DFT results

* rhombohedral Hf12ZrN7 [R-3, rhombohedral]: r²SCAN bulk modulus B0 187 GPa
* hexagonal ZrW3N6 [P6_3/mcm, hexagonal]: r²SCAN bulk modulus B0 238 GPa
* cubic ThAuIn [F-43m, cubic]: r²SCAN bulk modulus B0 97 GPa
* LaCu3 [Immm]: r2SCAN+rVV10 bulk modulus B0 91 GPa
* Ta3Ir12Ge2 [Amm2]: r²SCAN bulk modulus B0 287 GPa
* monoclinic Tl2HgCdInTa3O14 [C2/c, monoclinic]: r2SCAN+rVV10 bulk modulus B0 172 GPa
* monoclinic Ra2BaLaPd4 [P2_1/m, monoclinic]: r²SCAN bulk modulus B0 32 GPa
* tetragonal W2Si [P4/nmm, tetragonal]: r²SCAN bulk modulus B0 280 GPa
* orthorhombic Tc5CoIr2 [Amm2, orthorhombic]: r²SCAN bulk modulus B0 320 GPa
* Ta3Al3C [Fd-3m]: r²SCAN bulk modulus B0 204 GPa
* tetragonal CsPt5Ga8 [P4/mmm, tetragonal]: r²SCAN bulk modulus B0 50 GPa
* trigonal RaPb2TeSe2 [P-3m1, trigonal]: r2SCAN+rVV10 bulk modulus B0 45 GPa
* hexagonal SrAgSi [P-6m2, hexagonal]: GGA-PBEsol bulk modulus B0 50 GPa
* trigonal AlTiTe3Cl [P-3m1, trigonal]: r2SCAN+D4 bulk modulus B0 21 GPa
* monoclinic Zr5Pt2Cu3In3Sn2 [C2, monoclinic]: r2SCAN+rVV10 bulk modulus B0 124 GPa
* orthorhombic CsKLa2Th2Ti2O12 [Pmma, orthorhombic]: r²SCAN bulk modulus B0 66 GPa
* KBa2Ta2VO9 [P-3m1]: r²SCAN bulk modulus B0 174 GPa
* tetragonal Ti4Fe3Cd2 [I4/mmm, tetragonal]: r²SCAN bulk modulus B0 89 GPa
* rhombohedral BaHf3N4 [R-3m, rhombohedral]: r²SCAN bulk modulus B0 193 GPa
* monoclinic LiIr2O4 [P2/m, monoclinic]: r²SCAN bulk modulus B0 89 GPa
* tetragonal LuNi3 [P-4m2, tetragonal]: r²SCAN bulk modulus B0 153 GPa
* orthorhombic GeSi7 [Pmma, orthorhombic]: r²SCAN bulk modulus B0 94 GPa
* tetragonal silver monoxide: r²SCAN bulk modulus B0 83 GPa
* orthorhombic Ho2ZrRe2Si3 [Cmcm, orthorhombic]: r²SCAN bulk modulus B0 135 GPa